{"compound": "LiCN4H2O", "space_group": "P-1, #2", "method": "r2SCAN+D3(BJ)", "E_form [eV/atom]": -0.5}
{"compound": "NaLiBa2Nb4O12", "space_group": "I4/mmm", "method": "GGA-PBEsol", "E_form [eV/atom]": -2.8}
{"compound": "LiCdI3", "space_group": "C2/m, #12", "method": "r2SCAN+D3(BJ)", "E_form [eV/atom]": -1.2}
{"compound": "Ru2PN3", "space_group": "Pm, #6", "method": "r²SCAN", "remark": "doubtful", "E_form [eV/atom]": 0.1}
{"compound": "Sc2InSe", "space_group": "P63/mmc, #194", "method": "GGA-PBEsol", "E_form [eV/atom]": -1.1}
{"compound": "Nb3VB4", "space_group": "Cm, #8", "method": "AM05", "remark": "doubtful: it includes the strain energy of another functional's geometry", "E_form [eV/atom]": -0.8}
{"compound": "Ti2V3Fe", "space_group": "R-3m, #166", "method": "r2SCAN+rVV10", "E_form [eV/atom]": -0.1}
{"compound": "CsMgTlTe2", "space_group": "C2/m", "method": "PBEsol+D3(BJ)", "remark": "doubtful: it includes the strain energy of another functional's geometry", "E_form [eV/atom]": -0.7}
{"compound": "ordered NbRhAs0.75P0.25", "space_group": "Pm, #6", "method": "PET-MAD-S 1.6 (machine-learned potential)", "E_form [eV/atom]": -0.8}
{"compound": "KGaPo2", "space_group": "I4/mcm, #140", "method": "optB88-vdW", "remark": "doubtful: it includes the strain energy of another functional's geometry", "E_form [eV/atom]": -0.6}
{"compound": "Ti2NiZn5", "space_group": "I4/mmm, #139", "method": "MACE-MPA-0 (machine-learned potential)", "E_form [eV/atom]": -0.2}
{"compound": "Hf3NbN4", "space_group": "C2/c, #15", "method": "optB88-vdW", "remark": "doubtful: it includes the strain energy of another functional's geometry", "E_form [eV/atom]": -2.0}
{"compound": "Ni2Sn3", "space_group": "P63/mmc, #194", "method": "r²SCAN", "E_form [eV/atom]": -0.2}
{"compound": "Mg2Pd3Zn4", "space_group": "C2/m", "method": "GGA-PBEsol", "E_form [eV/atom]": -0.5}
{"compound": "Zr4V3N7", "space_group": "R3m, #160", "method": "GGA-PBEsol", "E_form [eV/atom]": -1.5}
{"compound": "K2NaNbO4", "space_group": "I-4, #82", "method": "SevenNet-l3i5 (machine-learned potential)", "E_form [eV/atom]": -2.2}
{"compound": "LuLi4Ag", "space_group": "P6/mmm, #191", "method": "GGA-PBEsol", "E_form [eV/atom]": 0.0}
{"compound": "SrAu2Sn2", "space_group": "P21/m", "method": "HSE", "remark": "doubtful: it includes the strain energy of another functional's geometry", "E_form [eV/atom]": -0.6}
{"compound": "K2Li2ThS4", "space_group": "C2/m, #12", "method": "GAM", "remark": "doubtful: it includes the strain energy of another functional's geometry", "E_form [eV/atom]": -1.4}
{"compound": "AgCu2Al2", "space_group": "P4/mbm, #127", "method": "LDA", "remark": "doubtful: it includes the strain energy of another functional's geometry", "E_form [eV/atom]": -0.1}
{"compound": "Sr3Pd7Al2", "space_group": "R-3m", "method": "MS-PBEl", "remark": "doubtful: it includes the strain energy of another functional's geometry", "E_form [eV/atom]": -0.8}
{"compound": "ordered BaInAs0.25P0.75", "space_group": "Pm, #6", "method": "HSE", "remark": "doubtful: it includes the strain energy of another functional's geometry", "E_form [eV/atom]": -0.9}
{"compound": "NbMoAs4", "space_group": "P2/m, #10", "method": "MACE-MPA-0 (machine-learned potential)", "E_form [eV/atom]": -0.4}
{"compound": "Al2Ge2O7", "space_group": "P21/c, #14", "method": "GGA-PBEsol", "E_form [eV/atom]": -2.3}